an isolated O⁰–Kr⁰ atom pair (state: lowest found, energy reference: free atoms) was studied in scalar-relativistic ωB97M-V (remark: not checked against measurements), where its pair potential V(r) at r = 0.45 Å equals 826.2 eV, its pair potential V(r) at r = 0.5 Å equals 613.4 eV, its pair potential V(r) at r = 0.6 Å equals 358.1 eV, its pair potential V(r) at r = 0.7 Å equals 215.1 eV, its pair potential V(r) at r = 0.8 Å equals 127.2 eV and its pair potential V(r) at r = 0.9 Å equals 74.13 eV.
an isolated pair of neutral Rh and Bi atoms (lowest electronic state found, relative to the separate atoms) was studied in scalar-relativistic PBE0 (remark: not checked against measurements), where its pair potential V(r) at r = 0.9 Å equals 498.9 eV, its pair potential V(r) at r = 1 Å equals 317.7 eV and its pair potential V(r) at r = 1.1 Å equals 206.0 eV.
Within scalar-relativistic LDA, an isolated Cu⁰–Y⁰ atom pair (state: lowest found, energy reference: free atoms) (remark: not checked against measurements) is found to have a pair potential V(r) at r = 1.2 Å of 42.91 eV, a pair potential V(r) at r = 1.3 Å of 26.33 eV, a pair potential V(r) at r = 1.4 Å of 15.89 eV, a pair potential V(r) at r = 1.5 Å of 9.327 eV, a pair potential V(r) at r = 1.6 Å of 5.206 eV and a pair potential V(r) at r = 1.8 Å of 0.681 eV.
an isolated Ba⁰–La⁰ atom pair (state: lowest found, energy reference: free atoms) was studied in scalar-relativistic CCSD(T) (remark: not checked against measurements), where its pair potential V(r) at r = 2.6 Å equals 0.590 eV and its pair potential V(r) at r = 2.8 Å equals 0.028 eV.
an isolated pair of neutral Br and Nb atoms (lowest electronic state found, relative to the separate atoms) was studied in scalar-relativistic ωB97M-V (remark: not checked against measurements), where its pair potential V(r) at r = 2.2 Å equals -3.431 eV.
Within scalar-relativistic CCSD(T), an isolated C⁰–As⁰ atom pair (state: lowest found, energy reference: free atoms) (remark: not checked against measurements) is found to have a pair potential V(r) at r = 0.9 Å of 53.08 eV, a pair potential V(r) at r = 1 Å of 30.99 eV, a pair potential V(r) at r = 1.1 Å of 16.49 eV, a pair potential V(r) at r = 1.2 Å of 7.239 eV, a pair potential V(r) at r = 1.3 Å of 1.585 eV and a pair potential V(r) at r = 1.4 Å of -1.670 eV.
Within scalar-relativistic Hartree-Fock, an isolated He⁰–Au⁰ atom pair (state: lowest found, energy reference: free atoms) (remark: not checked against measurements) is found to have a pair potential V(r) at r = 0.35 Å of 718.2 eV, a pair potential V(r) at r = 0.4 Å of 506.8 eV, a pair potential V(r) at r = 0.45 Å of 364.0 eV, a pair potential V(r) at r = 0.5 Å of 265.8 eV, a pair potential V(r) at r = 0.6 Å of 148.3 eV and a pair potential V(r) at r = 0.7 Å of 87.11 eV.
an isolated Ar⁰–Hg⁰ atom pair (state: lowest found, energy reference: free atoms) was studied in scalar-relativistic Hartree-Fock (remark: not checked against measurements), where its pair potential V(r) at r = 1.3 Å equals 52.18 eV, its pair potential V(r) at r = 1.4 Å equals 36.48 eV, its pair potential V(r) at r = 1.5 Å equals 25.74 eV, its pair potential V(r) at r = 1.6 Å equals 18.34 eV, its pair potential V(r) at r = 1.8 Å equals 9.619 eV and its pair potential V(r) at r = 2 Å equals 5.263 eV.